First-principles data

formula; system; theory; remark; total energy minus that of the AbA BaB stacking sequence [meV per unit cell]; vdW gap d_vdW (atomic plane to atomic plane) [Å]
a bilayer of H-WSTe (S-W-Te from the bottom) on H-WSTe (Te-W-S from the bottom) midway between AbA BaB and AbA CbC stacking; sites lettered from the bottom, anions in capitals; r2SCAN+rVV10; not checked against measurements; 15.32; 3.163